rhombohedral RbDyS₂(101̄4) grown on X₁-La₂SiO₅(010) by r²SCAN+rVV10 with HSE06 band edges (remark: 4f levels left out) → valence band step from La₂SiO₅ to RbDyS₂ 1.88 eV, conduction band step from La₂SiO₅ to RbDyS₂ -1.23 eV
Immm LiC(011) on I41/a CaMoO4(001) by r²SCAN+rVV10 with HSE06 band edges → valence band step from CaMoO₄ to LiC 1.79 eV, conduction band step from CaMoO₄ to LiC 1.61 eV
trigonal SnS₂(0001) grown on cubic ZnSe₂(110) by r²SCAN+rVV10 with HSE06 band edges → valence band step from ZnSe₂ to SnS₂ -1.70 eV, conduction band step from ZnSe₂ to SnS₂ -1.07 eV
F-43m TaRuSb(110) on Pn-3m Cu2O(110) by r²SCAN+rVV10 with HSE06 band edges → valence band step from Cu₂O to TaRuSb 1.17 eV, conduction band step from Cu₂O to TaRuSb 0.469 eV
tetragonal Ba₂SnO₄(001) grown on cubic NaBr(100) by r²SCAN+rVV10 with HSE06 band edges → valence band step from NaBr to Ba₂SnO₄ -0.0116 eV, conduction band step from NaBr to Ba₂SnO₄ -0.927 eV
trigonal MgCl₂(0001) grown on rhombohedral InSe(0001) by r²SCAN+rVV10 with HSE06 band edges → valence band step from InSe to MgCl₂ -3.27 eV, conduction band step from InSe to MgCl₂ 2.61 eV
tetragonal TmOI(001) grown on palmierite-type Sr₃V₂O₈(011̄2) by r²SCAN+rVV10 with HSE06 band edges (remark: 4f levels left out) → valence band step from Sr₃V₂O₈ to TmOI 0.885 eV, conduction band step from Sr₃V₂O₈ to TmOI -0.335 eV
zircon-type HfSiO₄(110) grown on monoclinic Ga₂O₃(100) by r²SCAN+rVV10 with HSE06 band edges → valence band step from Ga₂O₃ to HfSiO₄ -1.54 eV, conduction band step from Ga₂O₃ to HfSiO₄ 1.58 eV; vs experiment: the interface of HfSiO4 with Ga2O3: valence band offset = 0.02 eV (Ga2O3's edge is the higher, single crystal, HfSiO4 by ALD, XPS Kraut method), conduction band offset = 2.38 eV (HfSiO4's edge is the higher, ALD-deposited HfSiO4 film, from valence offset and gaps, XPS)
Pnma AlO2H(100) on F-43m DyNiSb(100) by r²SCAN+rVV10 with HSE06 band edges (remark: 4f levels left out) → valence band step from DyNiSb to AlO₂H -5.26 eV, conduction band step from DyNiSb to AlO₂H 2.16 eV
cuprite Cu₂O(111) grown on tetragonal HgI₂(001) by r²SCAN+rVV10 with HSE06 band edges → valence band step from HgI₂ to Cu₂O 0.860 eV, conduction band step from HgI₂ to Cu₂O 1.04 eV
rhombohedral InSe(0001) grown on cubic AlAs(111)A by r²SCAN+rVV10 with HSE06 band edges → valence band step from AlAs to InSe -1.11 eV, conduction band step from AlAs to InSe -1.96 eV
orthorhombic perovskite NaMgF₃(010) grown on hexagonal ZnO(112̄0) by r²SCAN+rVV10 with HSE06 band edges → valence band step from ZnO to NaMgF₃ -3.52 eV, conduction band step from ZnO to NaMgF₃ 3.57 eV